Simulation summary

crystal	space group	case	theory	theoretical bandgap energy [eV]
Mn2N	Pnnm	+2% biaxial strain in the (001) plane, other dimensions held	WC	0.00
lanthanum yttrium copper silicide LaYCu₄Si₄	Cmmm	-	r2SCAN+rVV10	0.00
H₂Mg₂O₃	P-3m1	-	GW (G0W0 from r2SCAN)	6.94
C₁₀H₆Cl₂N₂S₂	P-1	external pressure of 4 GPa	DD-r2SCANH	3.72
GeSi₃C₃Sn	P3m1	-3% axial strain along [0001] at fixed cross-section	r2SCAN+rVV10	0.00
magnesium silver fluoride Mg₂AgF₅	Cmcm	under biaxial strain of -2% in the (001) plane	r2SCAN-L	2.55
TiGeO₄	Cmmm	cell parameters taken from SnGeO₄	GW (G0W0 from PBE)	2.33
lithium oxide LiO₂	Pa-3	-	r2SCAN+D4	0.00
Os₃Pd₄ intermetallic	C2/m	-	HSE06	0.00
rhodium nitride RhN₂	Pnnm	-	LAK	0.00
α-oxygen (O)	-	under biaxial strain of -3% in the (100) plane	r2SCAN0	5.55
barium calcium mercury phosphide BaCaHgP₂	Cmc2₁	-	HSE06	1.18